When S on C's site next to interstitial O in 4H-SiC (space group P63mc) (4H polytype, charge +1, spin 1/2, on the quasi-cubic site of C, about C1 symmetry, nucleus: Si with 1 O at 1.78 Å and 4 C at 1.90 to 1.95 Å, 1.9 Å from the atom with the most spin) is calculated with PBEsol on HSE06 geometries (remark: this charge is never the stable one; the isotropic part lacks core polarization), the ²⁹Si isotropic hyperfine coupling constant is 15.9 MHz and the silicon-29 dipolar hyperfine coupling constant (A∥ − A_iso)/2 is -0.67 MHz.